DFT results

Nb2Ru (I4/mmm, tetragonal) | DFT-PBEsol | phonon-limited resistivity at 300 K 36 μΩ cm
Ru3Si (P4/mmm, tetragonal) | DFT-PBEsol | phonon-limited resistivity at 300 K 18 μΩ cm
Mo4CuGa (I422, tetragonal), constrained to the Ta4CuGa lattice | DFT-PBEsol | phonon-limited resistivity at 300 K 118 μΩ cm
V2Zn2C (R-3m) | DFT-PBEsol | phonon-limited resistivity at 300 K 46 μΩ cm